First-principles data

formula & space group & case & theory & result \\
\hline
Sn3C2Ge & P3m1 & - & PET-OMat-S (machine-learned potential) & lowest optical phonon at the zone centre (negative if imaginary) 19.70 cm⁻¹ \\
K2TaNbO6 & Pm & +1.5% uniaxial strain along [001] & PBEsol & lattice constant a 3.983 Å; lattice constant b 3.969 Å; lattice constant c 8.107 Å; density 5.806 g/cm³; mean distance to the nearest neighbour 2.099 Å; shortest distance from O to its first shell of neighbours 1.895 Å \\
Co$_{12}$Mn$_5$Y$_2$ & R$\bar{3}$m & - & PBE & formation energy -0.03 eV/atom \\
BrSbSe$_2$Sr & - & two-dimensional (2D) nanosheet & PBEsol & mean distance to the nearest neighbour 2.860 Å; height between the outermost atoms 11.15 Å; lattice constant a 4.332 Å; mean distance from the Br site to its 4 nearest neighbours 3.064 Å \\